Calculated properties

compound & method & remark & theoretical insulator band gap [eV] \\
\hline
Ge–TaO$_{1.82}$N$_{0.45}$ interface & dielectric-dependent PBE0 & a learned potential made the glass; this method failed its lab check & 4.176 \\
Ge–La$_{0.6}$Ca$_{0.4}$O$_{1.3}$ interface & dielectric-dependent PBE0 & a learned potential made the glass; this method failed its lab check & 4.983 \\
InAs–HfSiO$_{4}$ interface & dielectric-dependent PBE0 & a learned potential made the glass; this method failed its lab check & 7.560 \\
MoSe$_{2}$ monolayer–Ta$_{0.7}$La$_{0.3}$O$_{2.2}$ interface & dielectric-dependent PBE0 & a learned potential made the glass; this method failed its lab check & 5.727 \\
4H-SiC–HfSiO$_{4}$ interface & dielectric-dependent PBE0 & a learned potential made the glass & 7.560 \\
GaN–Be$_{2}$La$_{2}$O$_{5}$ interface & dielectric-dependent PBE0 & a learned potential made the glass & 5.898 \\
amorphous Be0.7Si0.3O1.3 on monolayer WS2 & dielectric-dependent PBE0 & a learned potential made the glass; this method failed its lab check & 8.556 \\
GaN–Nb$_{0.8}$Hf$_{0.2}$O$_{2.06}$N$_{0.23}$ interface & dielectric-dependent PBE0 & a learned potential made the glass & 4.285 \\